Calculated properties

| Crystal | Space group | System | Theory | Remark | Result |
|---|---|---|---|---|---|
| gaseous SiH2(OMe2) | - | name: (dimethyl ether)dihydridosilicon | ωB97M-V without VV10//ωB97X-D3(BJ) | not checked against measurements | average static electronic dipole polarizability 10.5 Å3 |
| gas-phase ion-pair formation e⁻ + RhMe → Rh⁺ + CH3⁻ + e⁻ | - | - | r2SCAN-D4//ωB97X-D3(BJ) | not checked against measurements; a ground state's spin is unsure; an atom's spin-orbit lowering may be too small | Eth (thermochemical, 0 K) 10.15 eV |
| gaseous LaH(OMe)2 | - | name: hydridodimethoxolanthanum | ωB97M-V without VV10//ωB97X-D3(BJ) | - | μ_tot 4.27 D |
| otherwise H-covered Si(001)-2×1 | - | reaction Si3H8(g) → SiH(SiH3)2* + H* (dissociative adsorption) at the two atoms of one dimer (bare Si and bare Si), 2.36 nm² cell | r2SCAN+rVV10 | - | d(Si–Si) at the TS (bond formed) 2.89 Å; R(H-Si) in the transition-state geometry, new bond 1.61 Å; TS bond length of the Si–H bond that is cleaved 1.72 Å; lower limit of the transition-state imaginary frequency 107 cm⁻¹ |
| ReTi | No. 221 | structure optimized with r2SCAN | DFT-PBEsol | - | ρ₀λ product (constant mean free path approximation) 6.27 ×10⁻¹⁶ Ω m² |
| bare RuAl(110) | - | N atom (in H4NSi3; bonded to 3 Si) of reacted trisilylamine (split into H4NSi3 (on Al and Ru) and 5 × H (on Ru)), coverage 1.00 per nm² | r2SCAN ΔSCF on r2SCAN+rVV10 geometries | its lab check passed, but had no case like this; other products may be lower | N 1s BE (vs. EF, one-point calibration to experiment) 396.25 eV |
| amorphous SiO2 surface bearing 4.1 OH groups per nm² | - | (cyclopentadienyl)tris(dimethylamido)hafnium adsorbed on a full inhibitor layer of acetic acid (bound by AcOH + OH* → C2H3O2* + H2O; 3.4 per nm²), less one molecule per cell,, supercell area of 1.45 nm² | HSE06-D3(BJ)//r2SCAN+rVV10 | not checked against measurements; one patch of a glass that a learned potential made; the slab has a lower form | molecular adsorption energy, E(surface + molecule) − E(surface) − E(molecule) -0.97 eV |
| one adsorbed Ir atom at an A-type step (square microfacet) of Ir(111) with an alternating Ir–Si step edge | - | - | DFT-PBEsol | the same calculation in r2SCAN+rVV10 missed its lab check on metal adatoms; the added element's arrangement is assumed | ΔE_ads at the bottom of the step, from the free atom (negative for exothermic adsorption) -7.822 eV |
| zinc-blende SiGe | - | (P_Ge + V_Si) complex, an ordered alloy, charge -1, spin 1, about C3v symmetry, nucleus: P with 3 Si at 2.30 Å, part of the defect, 3.72 Å from the atom with the most spin | PBEsol on HSE06 geometries | the ground state is unsure; the isotropic part lacks core polarization; in a test radical the isotropic part was over 25% off the all-electron value | A_iso(³¹P) -7.13 MHz; dipolar ³¹P hyperfine coupling T (A∥ = A_iso + 2T) -0.46 MHz |
| cubic Y2O3 | Ia-3 | Ge on Y's site, in its lowest form at each charge | DFT-HSE06 | not checked against measurements | change in defect formation energy at -1.5% volumetric strain under hydrostatic deformation, charge state -1, Fermi level at the VBM 78 meV; change in defect formation energy at +1.5% volumetric strain under hydrostatic deformation, charge state -1, Fermi level at the VBM -87 meV; change in defect formation energy at -2% biaxial strain in the (001) plane, most favorable orientation, charge state -1, Fermi level at the VBM -6 meV; change in defect formation energy at +2% biaxial strain in the (001) plane, most favorable orientation, charge state -1, Fermi level at the VBM -247 meV; formation energy at -1% strain under [110] uniaxial stress relative to the unstrained crystal, charge state -1, energetically most favourable orientation, Fermi level at the valence band maximum -17 meV; formation energy at +1% strain under [110] uniaxial stress relative to the unstrained crystal, charge state -1, energetically most favourable orientation, Fermi level at the valence band maximum -51 meV |
| gaseous Ir(SiH3) | - | name: (silyl)iridium | PBE0-D3(BJ)//ωB97X-D3(BJ) | the singlet is spin-contaminated, so the true gap is probably about twice this | singlet energy relative to the triplet (without ZPE) 0.25 eV |
| W((CH3)3CN)2(N(CH3)2)2/SiH3N(CH3)2 thermal ALD process for WSi2 on the Si-terminated (112) surface of tetragonal WSi2 | - | doses: 10 Pa for 2 s then 100 Pa for 10 s, with 5 s purges | a mean-field microkinetic model on rev-vdW-DF2 (worse than guessing on published processes) | this model missed its lab check; growth from the precursor alone may be false; the model has no sink for the precursor's carbon, so any that stays limits growth; saturation is unsure, as dense layers rebuild the surface; self-limited growth, off the film's composition, with solid Si3N4 favoured | net Si growth per cycle at 400 °C 0.0076 atoms/nm²; net W growth per cycle at 400 °C 8.0 atoms/nm² |